First-principles data

When a (111)-oriented SrTiO<sub>3</sub>/CaZrO<sub>3</sub> perovskite superlattice (alternating 1 and 1 cation planes, zero stress, space group Pc) is calculated with r2SCAN+rVV10 (remark: not checked against measurements), the mean strontium–ligand distance is 2.649 angstrom, the shortest Sr bond length is 2.472 angstrom, the CN_eff(Sr) is 8.6, the largest Sr displacement magnitude u<sub>max</sub> from ideal positions is 0.13 angstrom, the mean calcium–ligand distance is 2.500 angstrom and the shortest Ca bond length is 2.376 angstrom.
When the gas-phase reaction of Zn(C<sub>2</sub>H<sub>5</sub>)<sub>2</sub> with HN(CH<sub>3</sub>)<sub>2</sub> to form Zn(N(CH<sub>3</sub>)<sub>2</sub>)(C<sub>2</sub>H<sub>5</sub>) by proton transfer and C<sub>2</sub>H<sub>6</sub> elimination is calculated with transition-state theory with Eckart tunneling on r2SCAN-D4//ωB97X-D3(BJ) (remark: the same calculation in ωB97M-V missed its lab check on rates), the log10 of the bimolecular rate constant in cm³/(molecule·s) at 100 °C (high-pressure limit) is -24.4, the log10 of the bimolecular rate constant in cm³/(molecule·s) at 200 °C (high-pressure limit) is -22.5, the log10 of the bimolecular rate constant in cm³/(molecule·s) at 300 °C (high-pressure limit) is -21.2 and the log10 of the bimolecular rate constant in cm³/(molecule·s) at 400 °C (high-pressure limit) is -20.2.
We ran transition-state theory on HSE06-D3(BJ)//r2SCAN+rVV10 on the reaction MoO2Cl* + H2 → (MoO2Cl·H2)* (with its H-H bond parted) on amorphous WO3 with 4.1 OH per nm² (a model of tungsten's native oxide), carrying the product of O-H* + MoO2Cl2 → O-MoO2Cl* + HCl (1.46 nm² cell, gas at 10 Pa) (remark: not checked against measurements; a spin crossing wasn't calculated; one patch of a glass that a learned potential made; the path was followed in a higher electronic state; the precursor's own reaction is doubtful; with estimated vibrations) and found that its log10 of the first-order rate constant for reaction of the adsorbed species, in s⁻¹, at 250 °C is -6.8.
When the reaction AsH3(g) + Cl* → AsH2* + HCl(g) (exchange with a surface group; the two bonds swap partners) at a surface Si atom on Cl-passivated Si(110) (lateral cell size 1.25 nm²) is calculated with HSE06-D3(BJ)//r2SCAN+rVV10 (remark: includes the strain of a crowded layer; its k-points omit Γ, so the gap may be too wide), the theoretical energy gap of the unreacted thin slab including surface states is 2.50 eV, the pre-reaction HOMO level of the slab relative to E<sub>vac</sub> is -6.74 eV, the vacuum-aligned lowest empty level of the slab before the surface reaction is -4.24 eV and the theoretical energy gap of the thin slab including surface states at the reaction's saddle point is 2.43 eV.
We ran B2GP-PLYP-D3(BJ)//ωB97X-D3(BJ) on CoH(CO)<sub>3</sub>⁻ formation through loss of neutral CO in DEA to gaseous CoH(CO)<sub>4</sub> (remark: not checked against measurements; the double hybrid and the other functionals disagree; spin-contaminated) and found that its thermochemical reaction threshold ΔE(0 K) is 1.56 eV.
We ran GGA-PBEsol on antisite disorder in NbSi2 [P6222] (long-range order parameter 0.50, where 1 is ordered and 0 random) (remark: the lattice partly rebuilt itself on relaxing; not fully relaxed) and found that its mass density is 5.40 g cm⁻³ and its volume dilatation referred to a perfect lattice of as many sites (uncertain by no less than 0.5 percentage points) is 5.8 %.
When O atom loss from gaseous LuOF to form LuF is calculated with CCSD(T)//ωB97X-D3(BJ) (remark: not checked against measurements), the bond dissociation energy at 0 K is 5.00 eV.
When the gas-phase dissociative ionization e⁻ + W(CO)4(PF3) → W(CO)3(PF3)⁺ + CO + 2 e⁻ is calculated with PBE0-D3(BJ)//ωB97X-D3(BJ) (remark: not checked against measurements), the thermochemical reaction threshold ΔE(0 K) is 10.29 eV.
We ran rev-vdW-DF2 on the m-HfO<sub>2</sub>(-111)-supported Bi_3 cluster (bare support) (not reacted with the substrate) (remark: the same calculation in r2SCAN+rVV10 missed its lab check; the heaped form may be barely stable, or a saddle) and found that its energy of the heaped or upright form less the flat-lying form is 1.22 eV.
When the reaction Ti(CH3)2Cp2* → Ti(cyclo[CCHCHCHCH])(CH3)2(Cp)* + H* on Si-terminated TiSi(210) (axes b < c < a) is calculated with RPBE//rev-vdW-DF2 (remark: the reactant is unbound in this method, so this means little), the E<sub>TS</sub> − E<sub>IS</sub>, with the adsorbed reactant as initial state is 1.39 eV.
When tetragonal Pd<sub>5</sub>ZnP [P4/mmm] (Fuchs–Sondheimer p = 0, no grain-boundary scattering, averaged over orientations) is calculated with RPBE + a Boltzmann size-effect model (remark: not checked against measurements; its bulk resistivity comes from a calculation that missed its lab check), the resistivity at 295 K for a film thickness of 5 nm is 29.9 uOhm cm, the resistivity at 295 K for a film thickness of 10 nm is 22.2 uOhm cm, the resistivity at 295 K for a film thickness of 20 nm is 18.0 uOhm cm and the resistivity at 295 K for a film thickness of 50 nm is 15.4 uOhm cm.
When a C atom (bonded to 3 H and Si; C-Si 1.86 Å; one of 2 alike) of intact adsorbed SiMe3(NMe2) on Ru(0001) with a quarter monolayer of atomic oxygen adsorbed at hcp hollows in a (2×2) arrangement (surface coverage 0.99 nm⁻²) is calculated with r2SCAN ΔSCF on r2SCAN+rVV10 geometries (remark: not checked against measurements; the hole is probably overscreened in this small cell), the C 1s core-level shift vs. C bound to 3 H and Si in gas-phase DMATMS after adding the work function of the adsorbate-free surface is -0.11 eV and the electronic relaxation component of the C 1s core-electron binding energy (CEBE) shift from C coordinated by 3 H and one Si in gas-phase N,N-dimethyltrimethylsilylamine, corrected by adding the adsorbate-free substrate's work function is -1.46 eV.
We ran rev-vdW-DF2 with spin-orbit coupling on a Janus WSSe homobilayer with atomic sequence S-W-Se-Se-W-S and stacking sequence AbA BcB from bottom to top (stacking written from the bottom layer up, anion sites capitalized) (remark: not checked against measurements) and found that its VB1–VB2 splitting at K is 51 meV and its ΔV (electrostatic potential averaged over atomic sites, top layer − bottom layer) is -36.7 mV.
When aqueous-phase H<sub>2</sub>O<sub>2</sub> oxidation of the Ge-H bond in the Ge(GeH<sub>3</sub>)<sub>2</sub>F-H cluster model of Ge (concerted oxidation pathway, an alternative to the lowest one located, 3 additional explicit waters, etchant concentration 1 mol/L) is calculated with PBE0-D3(BJ)/SMD//B3LYP-D4 (remark: this method missed its lab check; ωB97M-V's barriers for Ge and SiGe are far above those from measured etch rates), the activation free energy at 25 °C (largest rise from the reactants or any earlier minimum) is 125.9 kJ mol⁻¹.
When rock salt LuS (after r2SCAN structural relaxation) is calculated with HSE06 + Boltzmann transport with a constant mean free path (remark: not checked against measurements), the three-axis average of the transverse orbital MR at a field-mean free path product of 100 T nm is 0.52 %, the three-axis average of the transverse orbital MR at a field-mean free path product of 1000 T nm is 9.4 %, the three-axis-averaged longitudinal orbital magnetoresistance at Bλ = 100 T·nm is 0.26 % and the three-axis-averaged longitudinal orbital magnetoresistance at Bλ = 1000 T·nm is 1.9 %.
We ran binary-encounter-Bethe (BEB) theory on Hartree-Fock orbitals with an ωB97M-V threshold on gaseous ZnCl(OCH2CF3) (name: chloro(2,2,2-trifluoroethoxo)zinc) (remark: not checked against measurements) and found that its electron-impact total ionization cross section (TICS) at 12 eV is 0.121 Å², its electron-impact total ionization cross section (TICS) at 15 eV is 0.959 Å², its electron-impact total ionization cross section (TICS) at 20 eV is 2.85 Å², its electron-impact total ionization cross section (TICS) at 30 eV is 6.62 Å², its electron-impact total ionization cross section (TICS) at 50 eV is 10.7 Å² and its electron-impact total ionization cross section (TICS) at 70 eV is 12.3 Å².
When the gas-phase dissociation MeNHNH2 → NH2NHCH2 + H (parent molecule: methylhydrazine) is calculated with r2SCAN-D4//ωB97X-D3(BJ) (remark: not checked against measurements), the bond dissociation energy at 0 K is 3.71 eV.
We ran a collision-limit estimate on PBE0-D3(BJ) on the gas-phase reaction SiMeCl3 → SiMeCl2 + Cl (remark: not checked against measurements) and found that its upper limit of log10 k∞ (k∞ in s⁻¹) at 200 °C is -32.7, its upper limit of log10 k∞ (k∞ in s⁻¹) at 300 °C is -23.9 and its upper limit of log10 k∞ (k∞ in s⁻¹) at 400 °C is -17.7.
We ran HSE06 on cubic BaPtAs (after r2SCAN structural relaxation) (remark: without dispersion, so weakly bound layers or chains may lie too far apart) and found that its resistivity–mean free path product, constant-λ approximation is 78.8 ×10⁻¹⁶ Ω m².
We ran ωB97M-V//ωB97X-D3(BJ) on gaseous CuBr2 (name: copper dibromide) and found that its Cu 3d character of the excess-electron orbital in the relaxed anion is 55 %, its Br 4p character of the excess-electron orbital in the relaxed anion is 44 % and its RMS radius of the excess-electron orbital in the relaxed anion is 1.9 angstrom.
We ran optB88-vdW//r2SCAN+rVV10 on the reaction N-H* + WF6 → N-WF5* + HF at a full inhibitor layer of acetylacetone (enol) (bound by Hacac + NH2* → C5H7O2* + NH3; 3.4 per nm²), less one molecule per cell, on amorphous Si3N4 with 4.3 NH2 and 4.3 NH per nm² (1.16 nm² cell) (remark: not checked against measurements; from a constrained structure, not a true saddle; its edge-sharing tetrahedra may be unusually reactive; one patch of a glass that a learned potential made; the slab has a lower form) and found that its transition-state energy relative to the separated reactants is 0.98 eV, its activation barrier from the adsorbed state is 1.58 eV and its shift of the transition-state energy by the inhibitor, inhibited less uninhibited surface, each at its best site is 1.47 eV.
We ran HSE06-D3(BJ)//r2SCAN+rVV10 on the reaction Zn(C2H5)* + F* → Zn vacancy + ZnF(C2H5)(g) at a top Zn atom (originally bonded to 5 F) on (110) facet of ZnF<sub>2</sub> (A = 1.65 nm² per surface cell) (remark: not checked against measurements; a state may be metastable) and found that its energy to desorb the etch product is 2.15 eV.
When orthorhombic Mo<sub>2</sub>OsB<sub>2</sub> [Pnnm] (relaxed using the r2SCAN functional, c the shortest axis and b the longest) is calculated with HSE06, the v<sub>F</sub> (Fermi-surface average) is 4.30 ×10⁵ m/s.
When the I2 stacking fault on (0001) in hexagonal InP [P6<sub>3</sub>mc] (periodic images 48 Å apart) is calculated with TASK on r2SCAN geometries (remark: not checked against measurements; a shift away from the gap comes only from the repetition), the theoretical BGN is 0.019 eV, the valence-band offset relative to the perfect crystal (positive when the edge is higher) is -0.003 eV and the E<sub>CBM</sub> − E<sub>CBM</sub>(perfect crystal) is -0.022 eV.